orthorhombic BaInPd$_{2}$(001) slab in Pmmn / DFT (LDA) / surface energy 0.5 J/m²
rhombohedral B$_{2}$Dy$_{3}$Ir$_{7}$(01$\bar{1}$2) slab in R$\bar{3}$m / DFT-r2SCAN / surface energy 2.1 J/m²
orthorhombic GeSe$_{2}$Sn(110) slab in Pmc2$_{1}$ / r2SCAN+rVV10 / surface energy 0.4 J/m²
MnCoSi2 in P21, (010) surface, no spin / DFT-PBEsol / surface energy 2.5 J/m²
orthorhombic Mn$_{3}$Pt$_{5}$(221) slab in Cmmm / DFT-r2SCAN / surface energy 1.8 J/m²
monoclinic K$_{3}$O$_{4}$Sb(10$\bar{1}$) slab in P2/c / DFT-r2SCAN / surface energy 0.3 J/m²
orthorhombic B$_{4}$Mo$_{3}$Ti$_{3}$(131) slab in Amm2 / DFT-r2SCAN / surface energy 3.1 J/m²
rhombohedral Co$_{6}$Ga$_{3}$GeMn$_{6}$(01$\bar{1}$2) slab in R$\bar{3}$m / DFT-r2SCAN / surface energy 1.9 J/m²
tetragonal Fe$_{3}$Rh(103) slab in P4/mmm / DFT-r2SCAN / surface energy 2.6 J/m²
orthorhombic Pt$_{2}$Ti(110) slab in Immm / DFT-r2SCAN / surface energy 1.7 J/m²
SrFeSbO5 in C2/c, (10-2) surface / DFT-r2SCAN / surface energy 1.2 J/m²
tetragonal Au$_{2}$Pd$_{5}$Sn(114) slab in I4/mmm / DFT-r2SCAN / surface energy 1.3 J/m²
CsCl-type GaRu(221) slab / DFT-r2SCAN / surface energy 2.1 J/m²
hexagonal Ho2CTe(10-10) surface in P63/mmc / r2SCAN+rVV10 / surface energy 1.0 J/m²
pyrochlore gadolinium ruthenate(111) slab / DFT-r2SCAN (remark: may be polar) / surface energy 1.2 J/m²
tetragonal Al$_{4}$Fe$_{5}$Si(001) slab in P4/mmm / DFT-r2SCAN / surface energy 2.4 J/m²
orthorhombic LiORb(102) slab in Pnma / DFT-r2SCAN / surface energy 0.4 J/m²
tetragonal magnesium cobalt hydride(101) slab in I4mm, NM calculation / DFT-r2SCAN / surface energy 0.6 J/m²
monoclinic Co$_{2}$Ge$_{4}$Sm$_{3}$(001) slab in C2/m / DFT-r2SCAN / surface energy 1.1 J/m²
orthorhombic Ni$_{4}$Sr$_{3}$Zn$_{4}$(121) slab in Immm, NM calculation / DFT-r2SCAN / surface energy 0.8 J/m²
Si2BP in I-42d, (112) surface / DFT-r2SCAN / surface energy 1.7 J/m²
monoclinic Au$_{5}$Pd$_{2}$(31$\bar{2}$) slab in C2/c / DFT-r2SCAN (remark: perhaps lowered by a distortion) / surface energy 1.0 J/m²
tetragonal mercury(II) molybdate(213) slab in I4$_{1}$/a / DFT-r2SCAN / surface energy 0.4 J/m²
Fe4CoAl in P3m1, (10-14) surface / DFT-r2SCAN / surface energy 2.6 J/m²